orthorhombic Ru3Rh intermetallic (Cmcm) by DFT (LDA) -> calculated energy gap 0.0 eV
trigonal cadmium mercury zinc telluride (Cd2HgZn3Te6) (P3m1), neutral Cu_i defect, 36-atom supercell, elemental reference states by DFT-PBE (remark: doubtful: it includes the strain energy of another functional's geometry) -> formation enthalpy 1.9 eV
monoclinic InAl3N2AsP (Pm) by PET-MAD-S 1.6 (machine-learned potential) -> mixing energy relative to InAl3N2P2 and InAl3N2As2 in the Pm structure 1.800 meV/atom
orthorhombic MoReS2Te2 (Imm2), neutral Re_i defect, 24-atom supercell, elemental reference states by DFT-PBE (remark: doubtful: it includes the strain energy of another functional's geometry) -> formation enthalpy 3.5 eV
Hg2STe (R3m), (11-20) surface, 4.4 Å film by DFT (LDA) -> ionisation energy 5.5 eV
pyrite-type silicon diphosphide (Pa-3), neutral V_Si defect, supercell of 24 atoms, under phosphorus-rich conditions by DFT (LDA) (remark: doubtful: it includes the strain energy of another functional's geometry) -> formation enthalpy 2.8 eV
Al2NP (R3m), Ge substituting for P, 1 in 7 by DFT-PBEsol (remark: doubtful) -> substitution energy 2.0 eV
CuPt-ordered In0.5Ga0.5Sb(11-20) surface (R3m), 4.5-Å-thick slab by DFT (LDA) -> electron affinity (EA) 3.9 eV